crystal, symmetry, functional, remark, formation energy [eV per atom]
Co1 Fe1 Ge2 Y1, I-4m2, DFT (PBEsol), -, -0.62
In3 La1 Mg1 Pt1, Pmma, DFT (PBEsol), -, -0.63
In3Se, Imm2, hybrid DFT (HSE06), -, -0.19
ordered AgAl0.5Ga0.5Te2, Pc, AM05, doubtful: it includes the strain energy of another functional's geometry, -0.23
NaLiLuSbS4, P2/m, DFT (r2SCAN), -, -1.43
Ba1 Co3 Ni2, P6/mmm, DFT (r2SCAN), -, 0.30
Al4 Co2 Pt1, R-3m, DFT (r2SCAN), -, -0.60
Sr2Cu2SiGe3, Amm2, LAK, doubtful: it includes the strain energy of another functional's geometry, -0.33